Calculated properties

HSE06, on the structure from r2SCAN, of the electrons alone, at long wavelengths gives LiNbO3-type nickel titanate an optical refractive index of 2.289 and a linear birefringence of 0.136. r2SCANh, of the electrons alone, at long wavelengths gives Ag7HgZrTa7O24 in R3 an optical refractive index of 2.314 and a linear birefringence of 0.035. HSE06, on the structure from r2SCAN+U, of the electrons alone, at long wavelengths predicts that FeTiTaO6 in P42nm has an optical refractive index of 2.355 and a linear birefringence of 0.142. r2SCAN, of the electrons alone, at long wavelengths predicts that La5Y2Ga7O21 in R3 has an optical refractive index of 2.126 and a linear birefringence of 0.059. HSE06, on the structure from r2SCAN+U, of the electrons alone, at long wavelengths predicts that NiNb2O6 in P42/mnm has an optical refractive index of 2.340 and a linear birefringence of 0.110. HSEsol, of the electrons alone, at long wavelengths predicts that Ba3SrSc2Ta2O12 in Pn-3m has an optical refractive index of 2.065 and a linear birefringence of 0.000. r2SCAN, of the electrons alone, at long wavelengths predicts that Na2Mg2Al(PO4)3 in Iba2 has an optical refractive index of 1.638 and a linear birefringence of 0.008. HSE06, on the structure from r2SCAN+U, of the electrons alone, at long wavelengths predicts that nickel metavanadate (NiV2O6) in P2_1/c has an optical refractive index of 2.430 and a linear birefringence of 0.389. HSE06, on the structure from r2SCAN+U, of the electrons alone, at long wavelengths predicts that CrVO4 in Imma has an optical refractive index of 2.424 and a linear birefringence of 0.455. r2SCAN, of the electrons alone, at long wavelengths gives In3S2 in C2/m an optical refractive index of 3.038 and a linear birefringence of 0.544. HSE06, of the electrons alone, at long wavelengths gives CaLa2ZnTi2O9 in P2_1/c an optical refractive index of 2.169 and a linear birefringence of 0.022. HSE06, on the structure from r2SCAN, of the electrons alone, at long wavelengths predicts that YTiRuO6 in Pna2_1 has an optical refractive index of 2.550 and a linear birefringence of 0.273. When Fe2TiO5 (pseudobrookite, Cmcm) is measured, the refractive index is 2.39 (at 589 nm). HSE06, on the structure from r2SCAN+U, of the electrons alone, at long wavelengths gives Fe2TiO5 in P-1 an optical refractive index of 2.420 and a linear birefringence of 0.109. HSE06, on the structure from r2SCAN+U, of the electrons alone, at long wavelengths predicts that Ta2V4O9 in P321 has an optical refractive index of 2.464 and a linear birefringence of 0.035. r2SCANh, of the electrons alone, at long wavelengths predicts that La2Bi2Ti3O12 in Aea2 has an optical refractive index of 2.317 and a linear birefringence of 0.064. HSE06, on the structure from r2SCAN, of the electrons alone, at long wavelengths gives LiGdTi2O6 in Cmc21 an optical refractive index of 2.175 and a linear birefringence of 0.083. r2SCANh, of the electrons alone, at long wavelengths predicts that ordered Sn0.75Ge0.25S in R3 has an optical refractive index of 3.152 and a linear birefringence of 0.036. r2SCAN, of the electrons alone, at long wavelengths predicts that ordered Ge0.5Si0.5As in Cm has an optical refractive index of 2.309 and a linear birefringence of 0.526.